Computed values

ZrO2, (100) film, about 8 Å thick, with S for the outermost O / MS2 / electron affinity 5.11 eV